r2SCAN predicts that MoGeSi (P4/nmm, #129) has a shear modulus of 170.9 GPa and a Young's modulus of 396 GPa.
PBE gives NbMnC2 (P-6m2) a shear modulus of 145 GPa and a Young's modulus of 376 GPa.
r2SCAN predicts that LuPt2Sn (P63/mmc, #194) has a shear modulus of 57 GPa and a Young's modulus of 153 GPa.
r2SCAN+rVV10 gives PbMg2Se3 (P-3m1, #164) a shear modulus of 37 GPa and a Young's modulus of 92 GPa.
r2SCAN predicts that Ru2VSi (Fm-3m, #225) has a shear modulus of 149 GPa and a Young's modulus of 377 GPa.
r2SCAN+rVV10 gives zabuyelite (lithium carbonate) a shear modulus of 30.1 GPa and a Young's modulus of 77.5 GPa.
r2SCAN+rVV10 gives LiReO4 (lithium perrhenate) (R-3, #148) a shear modulus of 5 GPa and a Young's modulus of 11 GPa.
r2SCAN+rVV10 gives Li2CN2 (lithium cyanamide) (Pnnm, #58) a shear modulus of 29.3 GPa and a Young's modulus of 74.6 GPa.
PBE gives NiBe5 (F-43m, #216) a shear modulus of 152 GPa and a Young's modulus of 337 GPa.
r2SCAN gives CaAuIn2 (Cmcm, #63) a shear modulus of 35 GPa and a Young's modulus of 88 GPa.
r2SCAN gives LiBaPO4 (P31c) a shear modulus of 21.9 GPa and a Young's modulus of 60 GPa.
r2SCAN+rVV10 gives CaSnO2(OH)2 (Fdd2) a shear modulus of 64 GPa and a Young's modulus of 164 GPa.
r2SCAN predicts that MgPdAu (Pnma, #62) has a shear modulus of 42.1 GPa and a Young's modulus of 113 GPa.
r2SCAN predicts that NpNi (Fd-3m, #227) (spin-paired calculation) has a shear modulus of 56.7 GPa and a Young's modulus of 156 GPa.
r2SCAN gives BaTi2SnO6 (I4mm, #107) a shear modulus of 39 GPa and a Young's modulus of 98 GPa.
PBE predicts that Li2O (Fm-3m) has a shear modulus of 68 GPa and a Young's modulus of 159 GPa. In experiments on it, the Young's modulus is 140 GPa (ceramic).
r2SCAN+rVV10 gives BaB2O4 (BBO) (P21/c, #14) a shear modulus of 65.4 GPa and a Young's modulus of 164 GPa. Experiment gives BaB2O4 (phase not stated) a shear modulus of 11 GPa and a Young's modulus of 30 GPa.
r2SCAN gives LaPdZn4Ga2 (P4/mmm, #123) a shear modulus of 21 GPa and a Young's modulus of 59 GPa.
r2SCAN+rVV10 gives Tl2Pt3SeS3 (Pm, #6) a shear modulus of 15 GPa and a Young's modulus of 43 GPa.
r2SCAN+rVV10 gives ZnBe2Te3 (Imm2, #44) a shear modulus of 36 GPa and a Young's modulus of 89 GPa.
r2SCAN predicts that ZrIrB (P-62m, #189) has a shear modulus of 142.7 GPa and a Young's modulus of 360 GPa.
r2SCAN predicts that V2RuB2 (P4/mbm, #127) has a shear modulus of 186 GPa and a Young's modulus of 460 GPa.
PBE gives ZrCoGa (P-62m, #189) a shear modulus of 62 GPa and a Young's modulus of 164 GPa.
r2SCAN+rVV10 gives SbAsO4 (P21/m, #11) a shear modulus of 21 GPa and a Young's modulus of 53 GPa.